First-principles data

We ran DFT (PBE) on WV3B4 in Pmm2, No. 25 and found that its shear modulus is 228 GPa and its Young's modulus is 542 GPa.
When ReB2-type MnB2 is calculated with r2SCAN meta-GGA, the shear modulus is 238.6 GPa and the Young's modulus is 549 GPa.
When Ni2MgSc2 in P4/mbm, No. 127 (without spin polarization) is calculated with r2SCAN meta-GGA, the shear modulus is 25 GPa and the Young's modulus is 70 GPa.
We ran DFT (PBE) on Eu3S2F4 in I4/mmm, No. 139 and found that its shear modulus is 37 GPa and its Young's modulus is 95 GPa.